Computed values

1. monoclinic HfO2 [P21/c], C on O's site next to Sr on Hf's site, in its lowest form at each charge: HSE (remark: not checked against measurements) min eig(Pij), elastic dipole tensor, q = -2, EF − E_VBM = 0 (positive for expansion) 20.4 eV, intermediate principal value of the elastic dipole tensor (positive = expansive) for charge state -2, Fermi level at the VBM 23.0 eV, maximum principal elastic dipole, charge -2, EF − E_VBM = 0 (positive for expansion) 32.8 eV
2. wurtzite gallium mononitride, Be_{i}–Fe_{Ga}, lowest formation energy configuration for each q: HSE (remark: not checked against measurements) min eig(Pij), elastic dipole tensor, q = +1, EF − E_VBM = 0 (positive for expansion) 7.2 eV, intermediate principal value of the elastic dipole tensor (positive = expansive) for charge state +1, Fermi level at the VBM 7.6 eV, maximum principal elastic dipole, charge +1, EF − E_VBM = 0 (positive for expansion) 12.1 eV
3. m-zirconium(IV) oxide, Sr_{Zr}–C_{O}, lowest formation energy configuration for each q: HSE (remark: not checked against measurements) P_min (q = 0), lowest principal value of the elastic dipole tensor Pij (P > 0 for expansion) 11.7 eV, median of the three elastic dipole tensor eigenvalues for the defect with charge 0 (positive when the crystal tends to expand) 18.4 eV, largest principal value of the elastic dipole tensor in charge state 0 (positive for lattice expansion) 21.3 eV
4. sapphire (aluminum(III) oxide), La_{Al}–La_{Al}, lowest formation energy configuration for each q: HSE (remark: not checked against measurements) P_min (q = 0), lowest principal value of the elastic dipole tensor Pij (P > 0 for expansion) 34.2 eV, median of the three elastic dipole tensor eigenvalues for the defect with charge 0 (positive when the crystal tends to expand) 66.8 eV, largest principal value of the elastic dipole tensor in charge state 0 (positive for lattice expansion) 70.2 eV
5. 2H-aluminium nitride, Y_{Al}–Ti_{Al}, lowest formation energy configuration for each q: DD-r2SCAN (remark: not checked against measurements) P_min (q = 0), lowest principal value of the elastic dipole tensor Pij (P > 0 for expansion) 14.2 eV, median of the three elastic dipole tensor eigenvalues for the defect with charge 0 (positive when the crystal tends to expand) 27.9 eV, largest principal value of the elastic dipole tensor in charge state 0 (positive for lattice expansion) 29.6 eV
6. zinc-blende carborundum, v_{Si}–S_{Si}, minimum-energy geometry along the jump path: HSE (remark: not checked against measurements) P_min (q = 0), lowest principal value of the elastic dipole tensor Pij (P > 0 for expansion) -8.1 eV, median of the three elastic dipole tensor eigenvalues for the defect with charge 0 (positive when the crystal tends to expand) -3.8 eV, largest principal value of the elastic dipole tensor in charge state 0 (positive for lattice expansion) 1.9 eV
7. cubic yttrium sesquioxide [Ia-3], Zr_{Y}–Ca_{Y}, lowest formation energy configuration for each q: DD-r2SCAN (remark: the supercell may bias an open shell's anisotropy; not checked against measurements) min eig(Pij), elastic dipole tensor, q = +1, EF − E_VBM = 0 (positive for expansion) -6.2 eV, intermediate principal value of the elastic dipole tensor (positive = expansive) for charge state +1, Fermi level at the VBM -3.3 eV, maximum principal elastic dipole, charge +1, EF − E_VBM = 0 (positive for expansion) -2.0 eV